DFT results

Si2GeSn in Cm by LAK → E_f 0.6 eV atom⁻¹
Ti₃Si in I4/mmm, No. 139, fixed Ti₃Ge cell by BEEF-vdW → DOS within ~0.2 eV of E_F 0.993 states/eV per atom, mean magnitude of the group velocity on the Fermi surface 2.425 10⁵ m/s
HgMn4S2Te3 in R3m, on the lattice of HgZn4S2Te3 by DFT (r2SCAN) → DOS within ~0.2 eV of E_F 0.196 states/eV per atom, spin polarization P close to the Fermi level -69.14 %, largest atomic spin magnetic moment 4.485 μ_B
Hf₂Zr₂O in P-3m1, No. 164 by r²SCAN-L → DOS within ~0.2 eV of E_F 0.753 states/eV per atom
tetragonal PtS, sheared by +2.25% between the [110] and [001] axes by BLYP → strain energy 0.977 meV/atom, shear component of the stress tensor 0.686 GPa
Cd₂PAt in I-42d, No. 122 by LAK → theoretical energy band gap 1.2 eV
ordered CsCuTe₀.₂₅Se₀.₇₅ in Cm, No. 8 by DFT (r2SCAN) → average volume per atom 38 Å³/atom
CuAgGeS₂Te in Cm, No. 8, +3% (010) biaxial strain, out-of-plane dimension fixed by PET-MAD-S 1.6 (machine-learned potential) → strain energy 16.12 meV/atom, average in-plane normal stress (+ tensile, − compressive) 3.505 GPa
KGaSnSeS₃ in P1, No. 1 by DFT (LDA) (remark: without LO-TO splitting) → maximum zone-center phonon frequency (no LO-TO splitting) 365 cm^-1
La₂FeAlO₆ in I4/m, No. 87, +1.5% isotropic strain within the (001) plane by hybrid DFT (HSE06) (remark: not the ground state; doubtful: two programs disagree under PBEsol) → net magnetic moment μ 0.5 μB/atom
GaAl₂As₃ in P3m1, No. 156, +2% isotropic strain within the (10-10) plane by DFT (PBEsol) → average volume per atom 23 Å³/atom
Ge₃C in P3m1, No. 156, -0.8% isotropic strain within the (10-10) plane by GFN1-xTB (tight binding) → average volume per atom 18 Å³/atom